| Crystal | System | Functional | Remark | Result |
|---|---|---|---|---|
| the aqueous cleavage of the Hf-O bond of Hf(OH)2F-OHf(OH)3 (a cluster model of HfO2) by HCl | 3 further explicit waters, etchant at 1 mol/L, its parts already together, a path on which the metal first binds the new group | ωB97M-V/SMD//B3LYP-D4 | this method missed its lab check; the change with temperature is unreliable; the metal has fewer neighbors than in many solids, so may react far more easily than its film; the metal may hold too few waters; ωB97M-V's barriers on metals are below measured ones; forms with a further bridge, which can be much lower, were left out | largest free energy barrier at 80 °C measured from the reactants or any preceding minimum 57.4 kJ/mol; log10 of the per-bond transition state theory rate in s⁻¹ at 80 °C with 1 M preformed etchant complex 4.4 |
| OH⁻-mediated Ta–O bond scission in the Ta2O5 model cluster TaO(OH)2-OTaO(OH)2 in water | 1 M etchant, +3 explicit H2O, hydrolytic cleavage | ωB97M-V/SMD//B3LYP-D4 | this method missed its lab check; the change with temperature is unreliable; the metal has fewer neighbors than in many solids, so may react far more easily than its film; the metal may hold too few waters; ωB97M-V's barriers on metals are below measured ones; forms with a further bridge, which can be much lower, were left out | largest free energy barrier at 80 °C measured from the reactants or any preceding minimum 77.5 kJ/mol; decadic logarithm of the Eyring–Polanyi rate per bond in s⁻¹ at 80 °C with etchant at 1 mol dm⁻³ 1.4 |
| Ge-H cleavage in GeH(GeH3)F-H by F⁻ (Ge cluster model, aqueous) | 1 M etchant, 3 more waters treated explicitly, associative channel | ωB97M-V/SMD//B3LYP-D4 | this method missed its lab check; the change with temperature is unreliable; a lower path may exist; ωB97M-V's barriers for Ge and SiGe are far above those from measured etch rates | largest free energy barrier at 80 °C measured from the reactants or any preceding minimum 174.1 kJ/mol; decadic logarithm of the Eyring–Polanyi rate per bond in s⁻¹ at 80 °C with etchant at 1 mol dm⁻³ -12.9 |
| OH⁻-mediated Si–O bond scission in the SiO2 model cluster Si(OSiH3)(OH)F-OSiH3 in water | 1 M etchant, 3 more waters treated explicitly, associative channel | ωB97M-V/SMD//B3LYP-D4 | this method missed its lab check; the change with temperature is unreliable | largest free energy barrier at 80 °C measured from the reactants or any preceding minimum 61.5 kJ/mol; decadic logarithm of the Eyring–Polanyi rate per bond in s⁻¹ at 80 °C with etchant at 1 mol dm⁻³ 3.8 |
| the aqueous cleavage of the Si-N bond of Si(OH)3-NH2 (a cluster model of silicon nitride) by F⁻ | 2 further explicit waters, etchant at 1 mol/L, associative path | ωB97M-V/SMD//B3LYP-D4 | this method missed its lab check; the change with temperature is unreliable; ωB97M-V's Si-N barriers are far below those from measured etch rates | largest free energy barrier at 80 °C measured from the reactants or any preceding minimum 45.1 kJ/mol; decadic logarithm of the Eyring–Polanyi rate per bond in s⁻¹ at 80 °C with etchant at 1 mol dm⁻³ 6.2 |
| Si–O bond cleavage in Si(OH)3-OB(OH)2 (a borosilicate glass cluster model) by HF in aqueous solution | 1 M etchant, 3 more waters treated explicitly, associative channel | ωB97M-V/SMD//B3LYP-D4 | this method missed its lab check; the change with temperature is unreliable | largest free energy barrier at 80 °C measured from the reactants or any preceding minimum 74.8 kJ/mol; decadic logarithm of the Eyring–Polanyi rate per bond in s⁻¹ at 80 °C with etchant at 1 mol dm⁻³ 1.8 |
| the aqueous oxidation of the Si-Si bond of Si(SiH3)F2-SiH3 (a cluster model of silicon) by H2O2 with HF | 3 further explicit waters, etchant at 1 mol/L, its parts already together, multistep oxidation | ωB97M-V/SMD//B3LYP-D4 | this method missed its lab check; the change with temperature is unreliable | largest free energy barrier at 80 °C measured from the reactants or any preceding minimum 79.7 kJ/mol; log10 of the per-bond transition state theory rate in s⁻¹ at 80 °C with 1 M preformed etchant complex 1.1 |
| the aqueous oxidation of the Si-Si bond of SiF2-Si on an edge of a ten-atom cage cut from silicon and capped with H, as on a (100) face (a cluster model of silicon) by H2O2 | 3 further explicit waters, etchant at 1 mol/L, multistep oxidation | ωB97M-V/SMD//B3LYP-D4 | this method missed its lab check; the change with temperature is unreliable | largest free energy barrier at 80 °C measured from the reactants or any preceding minimum 69.1 kJ/mol; decadic logarithm of the Eyring–Polanyi rate per bond in s⁻¹ at 80 °C with etchant at 1 mol dm⁻³ 2.6 |
| the aqueous cleavage of the Ge-Si bond of Ge(GeH3)(SiH3)(OH)-SiH3 (a cluster model of SiGe) by water | 3 further explicit waters, in pure water, direct path with no adduct | ωB97M-V/SMD//B3LYP-D4 | this method missed its lab check; the change with temperature is unreliable; ωB97M-V's barriers for Ge and SiGe are far above those from measured etch rates | largest free energy barrier at 80 °C measured from the reactants or any preceding minimum 174.7 kJ/mol; log10 of the Eyring rate constant per bond (s⁻¹) in pure water at 80 °C -13.0; largest free energy barrier at 160 °C measured from the reactants or any preceding minimum 187.8 kJ/mol; log10 of the Eyring rate constant per bond (s⁻¹) in pure water at 160 °C -9.7 |
| H3O⁺-mediated hydrolysis of the Si–O bond of SiF3-OH in water | 1 M etchant, 3 more waters treated explicitly, associative channel | ωB97M-V/SMD//B3LYP-D4 | this method missed its lab check; the change with temperature is unreliable; probably too high, as the hydronium must stay beside the bond | largest free energy barrier at 80 °C measured from the reactants or any preceding minimum 82.9 kJ/mol; decadic logarithm of the Eyring–Polanyi rate per bond in s⁻¹ at 80 °C with etchant at 1 mol dm⁻³ 0.6; largest free energy barrier at 160 °C measured from the reactants or any preceding minimum 101.1 kJ/mol; decadic logarithm of the Eyring–Polanyi rate per bond in s⁻¹ at 160 °C with etchant at 1 mol dm⁻³ 0.8 |
| Si-O bond hydrolysis (Ga silicate cluster: Si(OH)3-OGa(OH)2(H2O), acid: H3O⁺, solvent: water) | 1 M etchant, 3 more waters treated explicitly, associative channel | ωB97M-V/SMD//B3LYP-D4 | this method missed its lab check; the change with temperature is unreliable; the metal has fewer neighbors than in many solids, so may react far more easily than its film; the metal may hold too few waters; forms with a further bridge, which can be much lower, were left out | largest free energy barrier at 80 °C measured from the reactants or any preceding minimum 63.1 kJ/mol; decadic logarithm of the Eyring–Polanyi rate per bond in s⁻¹ at 80 °C with etchant at 1 mol dm⁻³ 3.5; largest free energy barrier at 160 °C measured from the reactants or any preceding minimum 82.4 kJ/mol; decadic logarithm of the Eyring–Polanyi rate per bond in s⁻¹ at 160 °C with etchant at 1 mol dm⁻³ 3.0 |
| aqueous cleavage of the Ti-N bond of Ti(NH2)3-NHTi(NH2)3 (a cluster model of a nitrogen-rich nitride of Ti) by HCl | 3 additional explicit water molecules, 1 M preassociated etchant, direct pathway without adduct formation | ωB97M-V/SMD//B3LYP-D4 | this method missed its lab check; the change with temperature is unreliable; the metal has fewer neighbors than in many solids, so may react far more easily than its film; the metal may hold too few waters; ωB97M-V's barriers on metals are below measured ones; forms with a further bridge, which can be much lower, were left out | largest free energy barrier at 80 °C measured from the reactants or any preceding minimum 58.5 kJ/mol; log10 of the per-bond transition state theory rate in s⁻¹ at 80 °C with 1 M preformed etchant complex 4.2 |
| aqueous oxidation of the Si-Si bond of Si(SiH3)F2-SiH3 (a cluster model of silicon) by H2O2 with H3O⁺ | microsolvated by 3 additional waters, 1 M etchant with its components preassociated, oxidation via a stepwise route | ωB97M-V/SMD//B3LYP-D4 | this method missed its lab check; the change with temperature is unreliable | largest free energy barrier at 80 °C measured from the reactants or any preceding minimum 93.9 kJ/mol; log10 of the per-bond transition state theory rate in s⁻¹ at 80 °C with 1 M preformed etchant complex -1.0 |
| H3PO4-assisted hydrolysis of the Si–N bond in the SiCN cluster model Si(CH2SiH3)(OH)2-NHSiH3 in aqueous solution | 1 M etchant, 3 more waters treated explicitly, associative channel | ωB97M-V/SMD//B3LYP-D4 | this method missed its lab check; the change with temperature is unreliable; ωB97M-V's Si-N barriers are far below those from measured etch rates | largest free energy barrier at 80 °C measured from the reactants or any preceding minimum 53.5 kJ/mol; decadic logarithm of the Eyring–Polanyi rate per bond in s⁻¹ at 80 °C with etchant at 1 mol dm⁻³ 4.9; largest free energy barrier at 160 °C measured from the reactants or any preceding minimum 70.8 kJ/mol; decadic logarithm of the Eyring–Polanyi rate per bond in s⁻¹ at 160 °C with etchant at 1 mol dm⁻³ 4.4 |
| the aqueous cleavage of the Sn-O bond of Sn(OH)3-OZn(OH)(H2O)2 (a cluster model of an oxide of In, Ga, Zn or Sn, such as IGZO or ITO) by H3PO4 | 3 further explicit waters, etchant at 1 mol/L, a path on which the metal first binds the new group | ωB97M-V/SMD//B3LYP-D4 | this method missed its lab check; the change with temperature is unreliable; the metal has fewer neighbors than in many solids, so may react far more easily than its film; the metal may hold too few waters; ωB97M-V's barriers on metals are below measured ones; forms with a further bridge, which can be much lower, were left out | overall free-energy barrier ΔG‡ (80 °C, largest climb from the reactants or any earlier minimum, even an off-pathway one) 67.2 kJ/mol; decadic logarithm of the Eyring–Polanyi rate per bond in s⁻¹ at 80 °C with etchant at 1 mol dm⁻³ 2.9; overall free-energy barrier ΔG‡ (160 °C, largest climb from the reactants or any earlier minimum, even an off-pathway one) 70.3 kJ/mol; decadic logarithm of the Eyring–Polanyi rate per bond in s⁻¹ at 160 °C with etchant at 1 mol dm⁻³ 4.5 |
| Si–O bond cleavage in Si(OH)3-OHf(OH)3 (hafnium silicate cluster model) by HF2⁻ in aqueous solution | 1 M etchant, 3 more waters treated explicitly, associative channel | ωB97M-V/SMD//B3LYP-D4 | this method missed its lab check; the change with temperature is unreliable; the metal has fewer neighbors than in many solids, so may react far more easily than its film; the metal may hold too few waters; forms with a further bridge, which can be much lower, were left out | largest free energy barrier at 80 °C measured from the reactants or any preceding minimum 51.1 kJ/mol; decadic logarithm of the Eyring–Polanyi rate per bond in s⁻¹ at 80 °C with etchant at 1 mol dm⁻³ 5.3 |
| Si-N bond scission by aqueous HF in Si(NHSiH3)(NH2)2-NHSiH3 (a model cluster for Si3N4) | 1 M etchant, 3 more waters treated explicitly, associative channel | ωB97M-V/SMD//B3LYP-D4 | this method missed its lab check; the change with temperature is unreliable; probably overstates the barrier, as another protonated group would leave first; ωB97M-V's Si-N barriers are far below those from measured etch rates | largest free energy barrier at 80 °C measured from the reactants or any preceding minimum 68.2 kJ/mol; decadic logarithm of the Eyring–Polanyi rate per bond in s⁻¹ at 80 °C with etchant at 1 mol dm⁻³ 2.8 |
| the aqueous oxidation of the Si-Si bond of SiH2(OH)-Si(SiH3)2GeH3 (a cluster model of SiGe) by peracetic acid | 3 further explicit waters, etchant at 1 mol/L, multistep oxidation | ωB97M-V/SMD//B3LYP-D4 | this method missed its lab check; the change with temperature is unreliable | largest free energy barrier at 80 °C measured from the reactants or any preceding minimum 91.3 kJ/mol; decadic logarithm of the Eyring–Polanyi rate per bond in s⁻¹ at 80 °C with etchant at 1 mol dm⁻³ -0.6 |
| OH⁻-mediated Si–O bond scission in the SiO2 model cluster Si(OSiH3)3-OSiH3 in water | 1 M etchant, 3 more waters treated explicitly, associative channel | ωB97M-V/SMD//B3LYP-D4 | this method missed its lab check; the change with temperature is unreliable | largest free energy barrier at 80 °C measured from the reactants or any preceding minimum 66.8 kJ/mol; decadic logarithm of the Eyring–Polanyi rate per bond in s⁻¹ at 80 °C with etchant at 1 mol dm⁻³ 3.0 |
| Si–O bond cleavage in Si(OSiH3)(OH)2-OSiH3 (SiO2 cluster model) by HF with H3PO4 in aqueous solution | reactants plus 3 explicit H2O, preformed etchant complex conc. 1 M, associative mechanism | ωB97M-V/SMD//B3LYP-D4 | this method missed its lab check; the change with temperature is unreliable | largest free energy barrier at 80 °C measured from the reactants or any preceding minimum 73.0 kJ/mol; log10 of the per-bond transition state theory rate in s⁻¹ at 80 °C with 1 M preformed etchant complex 2.1; largest free energy barrier at 160 °C measured from the reactants or any preceding minimum 91.0 kJ/mol; log10 of the per-bond transition state theory rate in s⁻¹ at 160 °C with 1 M preformed etchant complex 2.0 |
| Si–C bond cleavage by aqueous NH2O⁻ in the low-k organosilicate cluster model Si(OSiH3)3-CH3 | 1 M etchant, 3 more waters treated explicitly, associative channel | ωB97M-V/SMD//B3LYP-D4 | this method missed its lab check; the change with temperature is unreliable; B3LYP-D4 and ωB97M-V disagree, so the saddle may be misplaced | largest free energy barrier at 80 °C measured from the reactants or any preceding minimum 134.4 kJ/mol; decadic logarithm of the Eyring–Polanyi rate per bond in s⁻¹ at 80 °C with etchant at 1 mol dm⁻³ -7.0 |
| aqueous cleavage of the Ga-O bond of [Ga(OH)3-OSi(OH)3]⁻ (a cluster model of a silicate of Ga) by F⁻ | with 3 extra explicit water molecules and 1 M etchant, route where the new group first attaches to the metal | ωB97M-V/SMD//B3LYP-D4 | this method missed its lab check; the change with temperature is unreliable; continuum solvation is poor at so high a charge; the metal has fewer neighbors than in many solids, so may react far more easily than its film; the metal may hold too few waters; ωB97M-V's barriers on metals are below measured ones; forms with a further bridge, which can be much lower, were left out | largest free energy barrier at 80 °C measured from the reactants or any preceding minimum 72.3 kJ/mol; decadic logarithm of the Eyring–Polanyi rate per bond in s⁻¹ at 80 °C with etchant at 1 mol dm⁻³ 2.2 |
| the aqueous cleavage of the Si-N bond of Si(OH)2-NH in the ring Si(OH)2NH(SiH2NH)2 (a cluster model of silicon nitride) by HF | 3 further explicit waters, etchant at 1 mol/L, associative path | ωB97M-V/SMD//B3LYP-D4 | this method missed its lab check; the change with temperature is unreliable; ωB97M-V's Si-N barriers are far below those from measured etch rates | largest free energy barrier at 80 °C measured from the reactants or any preceding minimum 49.0 kJ/mol; decadic logarithm of the Eyring–Polanyi rate per bond in s⁻¹ at 80 °C with etchant at 1 mol dm⁻³ 5.6 |
| the aqueous cleavage of the Si-O bond of Si(OSi(OH)3)F2-OSi(OH)3 (a cluster model of SiO2) by HF | 3 further explicit waters, etchant at 1 mol/L, associative path | ωB97M-V/SMD//B3LYP-D4 | this method missed its lab check; the change with temperature is unreliable | largest free energy barrier at 80 °C measured from the reactants or any preceding minimum 47.9 kJ/mol; decadic logarithm of the Eyring–Polanyi rate per bond in s⁻¹ at 80 °C with etchant at 1 mol dm⁻³ 5.8 |